{"compound": "the gas-phase ligand exchange VCl4 + SiH2I2 → VCl3I + SiH2ClI", "method": "r2SCAN-D4//ωB97X-D3(BJ)", "remark": "not checked against measurements", "enthalpy of reaction at 298 K [kJ mol⁻¹]": -12.3}